Simulation summary

crystal & symmetry & functional & colour CIELAB (L*) & colour CIELAB (a*) & colour CIELAB (b*) & colour CIELAB (C*) \\
\hline
PrCu2Ge2 & I4/mmm, No. 139 & r2SCAN & 75 & 4 & -1 & 4 \\
Mg3NiCu2 & Cmmm, No. 65 & r2SCAN & 87 & -3 & -3 & 4 \\
U2IrC2 & I4/mmm, No. 139 & r2SCAN & 76 & 1 & 0.00 & 1 \\
Rb2NiBr4Cl2 & I4/mmm, No. 139 & r2SCAN+U+rVV10 & 40 & -8 & -11 & 14 \\
alpha-Ta2C & - & r2SCAN & 76 & 0.00 & 3 & 3 \\
L12 Fe3Al & Pm-3m & r2SCAN & 84 & 3 & 7 & 7 \\
Ag6Zn5In & Cmmm, No. 65 & r2SCAN & 87 & 1 & 2 & 3 \\
Sc3Au4Zn2 & C2/m & r2SCAN & 76 & 0.00 & 4 & 4 \\